DFT results

We ran DFT (r2SCAN) on YAgSb2 in P4/nmm and found that its unscreened intraband plasma energy is 4.53 eV, its minimum unscreened plasma energy over polarizations is 1.85 eV, its lowest plasmon excitation energy is 14.87 eV, its solar-weighted absorptance of an optically thick sample is 46 %, its daylight transmittance of a 10 nm film is 28 % and its width of the energy range where the principal components of Re ε differ in sign is 0.49 eV.

When Sr3In2Sn9 in Immm is calculated with DFT (r2SCAN), the unscreened intraband plasma energy is 4.15 eV, the minimum unscreened plasma energy over polarizations is 3.34 eV, the lowest plasmon excitation energy is 11.91 eV, the quasi-static Q_LSPR (−ε1/ε2) at 633 nm is 0.44, the solar-weighted absorptance of an optically thick sample is 30 % and the daylight transmittance of a 10 nm film is 16 %.

When Sr2C2I in P-1 is calculated with r2SCAN+rVV10, the unscreened intraband plasma energy is 1.87 eV, the minimum unscreened plasma energy over polarizations is 0.95 eV, the lowest plasmon excitation energy is 11.67 eV, the solar-weighted absorptance of an optically thick sample is 75 %, the daylight transmittance of a 10 nm film is 78 % and the width of the energy range where the principal components of Re ε differ in sign is 0.51 eV.

We ran DFT (r2SCAN) on BaIr4B4 in P42/n and found that its unscreened intraband plasma energy is 2.88 eV, its minimum unscreened plasma energy over polarizations is 1.81 eV, its solar-weighted absorptance of an optically thick sample is 51 %, its daylight transmittance of a 10 nm film is 25 %, its width of the energy range where the principal components of Re ε differ in sign is 0.00 eV and its average imaginary part of the interband relative permittivity (800–2500 nm) is 21.

When PdIn4 in I4/mmm is calculated with DFT (r2SCAN), the unscreened intraband plasma energy is 7.25 eV, the lowest plasmon excitation energy is 11.46 eV, the quasi-static Q_LSPR (−ε1/ε2) at 633 nm is 1.1, the solar-weighted absorptance of an optically thick sample is 21 %, the daylight transmittance of a 10 nm film is 21 % and the width of the energy range where the principal components of Re ε differ in sign is 0.00 eV.

When Sr2NiIrIn4 in Amm2 is calculated with DFT (r2SCAN), the unscreened intraband plasma energy is 3.88 eV, the minimum unscreened plasma energy over polarizations is 3.02 eV, the lowest plasmon excitation energy is 11.62 eV, the quasi-static Q_LSPR (−ε1/ε2) at 633 nm is 0.19, the solar-weighted absorptance of an optically thick sample is 42 % and the daylight transmittance of a 10 nm film is 35 %.

We ran DFT (r2SCAN) on La2PdZn4Si3 in P-4m2 and found that its unscreened intraband plasma energy is 3.40 eV, its minimum unscreened plasma energy over polarizations is 2.15 eV, its lowest plasmon excitation energy is 13.99 eV, its solar-weighted absorptance of an optically thick sample is 45 %, its daylight transmittance of a 10 nm film is 19 % and its width of the energy range where the principal components of Re ε differ in sign is 0.00 eV.

We ran DFT (r2SCAN) on Sc2HfCo2 in C2/c and found that its unscreened intraband plasma energy is 2.59 eV, its minimum unscreened plasma energy over polarizations is 2.20 eV, its lowest plasmon excitation energy is 14.59 eV, its solar-weighted absorptance of an optically thick sample is 41 %, its daylight transmittance of a 10 nm film is 19 % and its width of the energy range where the principal components of Re ε differ in sign is 0.00 eV.

When La2AgC2 in C2/c is calculated with DFT (r2SCAN), the unscreened intraband plasma energy is 2.44 eV, the minimum unscreened plasma energy over polarizations is 1.78 eV, the lowest plasmon excitation energy is 12.32 eV, the quasi-static Q_LSPR (−ε1/ε2) at 633 nm is 0.09, the solar-weighted absorptance of an optically thick sample is 52 % and the daylight transmittance of a 10 nm film is 42 %.

When U2ReSi3 in P63/mmc is calculated with DFT (r2SCAN), the unscreened intraband plasma energy is 1.86 eV, the minimum unscreened plasma energy over polarizations is 1.63 eV, the lowest plasmon excitation energy is 17.23 eV, the solar-weighted absorptance of an optically thick sample is 43 %, the daylight transmittance of a 10 nm film is 19 % and the width of the energy range where the principal components of Re ε differ in sign is 0.00 eV.

We ran DFT (r2SCAN) on CaMgAg6 in Pmm2 and found that its unscreened intraband plasma energy is 6.25 eV, its minimum unscreened plasma energy over polarizations is 5.58 eV, its lowest plasmon excitation energy is 8.88 eV, its quasi-static Q_LSPR (−ε1/ε2) at 633 nm is 2.8, its solar-weighted absorptance of an optically thick sample is 16 % and its daylight transmittance of a 10 nm film is 44 %.

When La2Y2Au3 in I213 is calculated with DFT (r2SCAN), the unscreened intraband plasma energy is 1.56 eV, the lowest plasmon excitation energy is 11.86 eV, the quasi-static Q_LSPR (−ε1/ε2) at 633 nm is 0.76, the solar-weighted absorptance of an optically thick sample is 36 %, the daylight transmittance of a 10 nm film is 34 % and the average imaginary part of the interband relative permittivity (800–2500 nm) is 47.

When Sc2Ni2Zn in Immm is calculated with DFT (r2SCAN), the unscreened intraband plasma energy is 4.23 eV, the minimum unscreened plasma energy over polarizations is 2.82 eV, the lowest plasmon excitation energy is 13.52 eV, the quasi-static Q_LSPR (−ε1/ε2) at 633 nm is 0.09, the solar-weighted absorptance of an optically thick sample is 41 % and the daylight transmittance of a 10 nm film is 26 %.

We ran DFT (r2SCAN) on Sc3Pt12Al in P4/mmm and found that its unscreened intraband plasma energy is 4.00 eV, its minimum unscreened plasma energy over polarizations is 3.20 eV, its lowest plasmon excitation energy is 21.37 eV, its solar-weighted absorptance of an optically thick sample is 42 %, its daylight transmittance of a 10 nm film is 12 % and its width of the energy range where the principal components of Re ε differ in sign is 0.00 eV.

We ran DFT (r2SCAN) on SrAgIn6 in P4/mmm and found that its unscreened intraband plasma energy is 4.87 eV, its minimum unscreened plasma energy over polarizations is 3.77 eV, its lowest plasmon excitation energy is 10.82 eV, its quasi-static Q_LSPR (−ε1/ε2) at 633 nm is 0.28, its solar-weighted absorptance of an optically thick sample is 31 % and its daylight transmittance of a 10 nm film is 18 %.

When Y2ZnAl3 in Fmmm is calculated with DFT (r2SCAN), the unscreened intraband plasma energy is 4.27 eV, the minimum unscreened plasma energy over polarizations is 4.01 eV, the lowest plasmon excitation energy is 14.24 eV, the solar-weighted absorptance of an optically thick sample is 46 %, the daylight transmittance of a 10 nm film is 29 % and the width of the energy range where the principal components of Re ε differ in sign is 0.00 eV.